DFT results

1. reaction Ru(Me-amd)2* + H* → Ru(Me-amd)* + HMe-amd* on Ru(10-11), HMe-amd: N,N'-dimethylacetamidine, Me-amd: N,N'-dimethylacetamidinate: r²SCAN+rVV10//rev-vdW-DF2 (remark: the same calculation in rev-vdW-DF2 missed its lab check; the saddle is only one stage's, and another may be higher; DFT didn't follow the whole path) activation barrier from the separately adsorbed reactants 2.45 eV
2. Nb₂O₅ (amorphous), reaction Nb-O + H2O → Nb-OH + H-O of one molecule with one Nb-O bond, before reaction, molecule next to a 2.05 Å scissile bond chosen as representative, where the attacked niobium has 7 O ligands and the leaving oxygen binds 2 Nb at 110° to the bond: r²SCAN+rVV10 (remark: a learned potential made the glass; other bonds change too) Bader charge of the attacked Nb 2.85 e, Bader charge of the leaving O -1.05 e, Bader charge of the molecule's O -1.27 e, Bader charge of the transferred H 0.67 e
3. α-cristobalite SiO2(101) with 4.9 single silanols per nm², band of the O-H stretch of OH bonded to Hf and Si (one mode per cell) at the reacting site after the step Hf-O-H* + SiCl4 → Hf-O-SiCl3* + HCl (earlier: HfCl4 binds at O-H and loses Cl as HCl, then H2O replaces the grafted group's Cl with OH, releasing HCl (three times)), 1.6 nm² cell: PBEsol (remark: such values missed their lab check in r2SCAN+rVV10; the product may have lower forms) harmonic wavenumber 3544 cm-1
4. 2H-MoTe₂ [P6₃/mmc], Al interstitial: HSE06 (remark: a lower state may be missing; a further charge may be stable; this method missed its lab check) highest stable charge 2 e, lowest stable charge 0.00 e
5. solid Ag(C9H27Si4)(C11H20N2) (C9H27Si4 has SMILES C[Si](C)(C)[Si-]([Si](C)(C)C)[Si](C)(C)C, C11H20N2 has SMILES CC(C)(C)n1[c-][n+](C(C)(C)C)cc1), molecular crystal, space group P21/c, 4 formula units per primitive cell: PBE0-D4//rev-vdW-DF2 (remark: the same calculation in rev-vdW-DF2 missed its lab check on differences between like compounds) static sublimation energy (no vibrations) 140.5 kJ/mol, sublimation enthalpy at 298 K (estimated as the static energy minus 2RT) 135.5 kJ/mol, D4 dispersion part of the static sublimation energy 152.3 kJ/mol
6. gas-phase reaction HfCp2Cl2 + SiH(OSiH3)3 → Hf(Si(OSiH3)3)Cp2Cl + HCl, second reactant: a molecular model of a hydride; surface modeled: silica: ωB97X-D3(BJ) reaction entropy at 298 K and 1 bar -47.2 J/(mol K), zero-point contribution to the reaction enthalpy -7.0 kJ/mol
7. gaseous Co(allyl)⁺, doublet, cation of: (allyl)cobalt: PBE0-D3(BJ)//ωB97X-D3(BJ) electronic energy of the quartet relative to the doublet 0.23 eV
8. entrance-channel complex for gas-phase formation of CH₃SiH₂SiCl(CH₃)CH₃ from SiCl(CH₃)₃ and SiH₂ by insertion, calculated as a singlet: r²SCAN-D4//ωB97X-D3(BJ) (remark: not checked against measurements) enthalpy at 298 K relative to the separated reactants -55.1 kJ/mol
9. bare copper(111) versus amorphous HfO₂, OH coverage 6.7 nm⁻², initial uptake of tetrakis(tert-butoxo)hafnium after the inhibitor bis(dimethylamino)dimethylsilane (100 Pa; a layer with a one-molecule gap in each cell wherever it stays), precursor pressure at the surface 10 Pa: transition-state theory on rev-vdW-DF2//r²SCAN+rVV10 (no better than guessing on published processes) (remark: this method missed its lab check on sticking probabilities; first steps on ideal surfaces, not a film's selectivity; one patch of a glass that a learned potential made; this approach missed its lab check on selectivity; uptake on HfO2 is rough) log10 of the uptake rate on Cu(111) over that on HfO2 (150 °C) -0.9
10. gas-phase ion-pair formation e⁻ + ZnMe(NEt2) → ZnMe⁻ + NEt2⁺ (rearranged) + e⁻: B2GP-PLYP-D3(BJ)//ωB97X-D3(BJ) (remark: not checked against measurements) thermochemical threshold energy at 0 K 7.39 eV
11. gas-phase reaction HfCpCl3 + SiH(NH2)3 → HfHCpCl2 + SiCl(NH2)3, second reactant: a molecular model of a hydride on nitride; surface modeled: silicon nitride: ωB97M-V//ωB97X-D3(BJ) (remark: not checked against measurements; the saddle lies below the separated products; another of the model's groups binds in the highest saddle, which may lie too low) activation enthalpy at 298 K (from separated reactants, singlet path) 6.9 kJ/mol
12. Ni(CO)₃ on Al/Ni-terminated NiAl(110) with 5.3 preadsorbed Al(CH₃) per nm², 0.94 nm² surface supercell: RPBE//rev-vdW-DF2 (remark: the same calculation in rev-vdW-DF2 missed its lab check on clean surfaces) formation energy (against Ni(s), CH4(g), H2O(g) and H2(g)) 6.47 eV, change in adsorption energy from the clean surface (positive if weaker) 0.94 eV
13. borophosphosilicate glass with three B and two P to 14 Si (modelled as Si28B6P4O75), one Cl2 molecule, at one cell's bottleneck, in a ring of 11 Si, 2 B, 1 P and 14 O atoms, centred 1.82 Å from the nearest atom of the undisturbed glass, closest contact Cl to O 2.68 Å: PBE0-D3(BJ) on r²SCAN+rVV10 geometries (remark: not checked against measurements; the glass is a bond-switching model) barrier to permeation (highest point of the easiest path through the glass, relative to the free gas) 1.15 eV, barrier to diffusion (highest point of the easiest path through the glass, relative to the lowest site) 1.56 eV
14. conversion of surface-bound WCl₅ and SiH₃ into surface-bound WCl₄ and SiH₃Cl on W(110): RPBE//rev-vdW-DF2 (remark: this method puts whole depositions too far uphill) reaction energy (each species adsorbed separately) -0.19 eV
15. gas-phase DEA channel Si(SH)₃ + e⁻ → Si(SH)₂⁻ + SH: B2GP-PLYP-D3(BJ)//ωB97X-D3(BJ) (remark: not checked against measurements) thermochemical threshold energy at 0 K 1.26 eV
16. c-Si, Au on a lattice site, ground-state structure at each charge state q: r²SCAN (remark: the spin is unsure) relaxation volume (charge -1, Fermi level at the valence band top) 2.1 Å³, relaxation volume (charge -1, Fermi level at the conduction band bottom) 4.9 Å³, slope of the formation energy with tensile biaxial strain in the (001) plane (charge -1, Fermi level at the valence band top, minimum over orientations) -171 meV/%, slope of the formation energy with tensile biaxial strain in the (001) plane (charge -1, Fermi level at the valence band top, maximum over orientations) 62 meV/%, slope of the formation energy with tensile strain under uniaxial stress along [110] (charge -1, Fermi level at the valence band top, minimum over orientations) -80 meV/%, slope of the formation energy with tensile strain under uniaxial stress along [110] (charge -1, Fermi level at the valence band top, maximum over orientations) 29 meV/%
17. HCHO(ads) on NiSi(111) with Ni/Si termination: r²SCAN+rVV10//rev-vdW-DF2 (remark: the same calculation in rev-vdW-DF2 missed its lab check) adsorption energy (negative if bound) -2.52 eV, formation energy (against CH4(g), H2O(g) and H2(g)) 0.09 eV
18. the gas-phase ion-pair formation e⁻ + SnMe3Br → SnMe3⁺ + Br⁻ + e⁻: B2GP-PLYP-D3(BJ)//ωB97X-D3(BJ) (remark: not checked against measurements) thermochemical threshold energy at 0 K 6.77 eV
19. CoCl₂(10-14) with an extra CoCl₂ formula unit, reaction Co* + Cl* + Hacac(g) → Co(acac)* + HCl(g) at the added Co atom (originally bonded to 4 Cl), surface unit cell of 1.49 nm²: rev-vdW-DF2//r²SCAN+rVV10 (remark: not checked against measurements) reaction energy of the ligand's uptake -0.54 eV
20. amorphous InGaZnO4 (cooled at 3 K/ps), Zn atom (neighbours O at 1.94, 2.04 and 2.06 Å; nearest metal Ga at 2.88 Å; 1.97 Å from the defect) at an O vacancy (charge +1; the missing O was bonded to 1 In, 1 Ga and 2 Zn; nearest metals Ga at 1.9 Å, Zn at 2.0 Å, Zn at 2.3 Å, In at 2.5 Å and Zn at 3.0 Å): r²SCAN (remark: a learned potential made the glass; this form is never the stable one in HSE06) net s spin on the atom (in its PAW sphere) 0.031 electrons, net p spin on the atom (in its PAW sphere) 0.033 electrons, net d spin on the atom (in its PAW sphere) 0.008 electrons
21. Heusler Cu₂ZrAl, relaxed using the r2SCAN functional: r²SCAN with spin–orbit coupling ballistic conductance per area (across the (001) plane) 0.566 ×10¹⁵ S/m², ballistic conductance per area (across the (110) plane) 0.604 ×10¹⁵ S/m², ballistic conductance per area (across the (111) plane) 0.642 ×10¹⁵ S/m²
22. clean (110)-oriented RuO₂ surface, reaction aniline → NHPh* + H* (by N-H scission), 1.18 nm² surface unit cell: rev-vdW-DF2//r²SCAN+rVV10 (remark: r2SCAN+rVV10 missed its lab check on barriers; its electronic state is in doubt; r2SCAN+rVV10's magnetism here may be an artefact) activation barrier (from the adsorbed state) 0.32 eV, transition-state energy (relative to the separated reactants) -1.99 eV
23. a free-standing (11-20) film of 10 cation layers cut from wurtzite (P63mc) GaN, with 3 H2O taken up on each face per 29 Å² cell: r²SCAN+rVV10 (remark: not checked against measurements; some molecules are loosely bound and turn easily; sensitive to the arrangement of H) effective coordination number in cation layer 1 (counted from the face with the higher vacuum level) 3.9, effective coordination number in cation layer 2 (counted from the face with the higher vacuum level) 4.0, effective coordination number in cation layer 3 (counted from the face with the higher vacuum level) 4.0, effective coordination number in cation layer 4 (counted from the face with the higher vacuum level) 4.0, effective coordination number in cation layer 5 (counted from the face with the higher vacuum level) 4.0, effective coordination number in cation layer 6 (counted from the face with the higher vacuum level) 4.0
24. gaseous Sn(OH)(dmap), name: (1-dimethylamino-2-propoxo)(hydroxo)tin: r²SCAN-D4//ωB97X-D3(BJ) (remark: not checked against measurements; the ion is at best metastable; a dipole-bound anion wouldn't show in this basis) adiabatic electron affinity (the anion is rearranged) 0.08 eV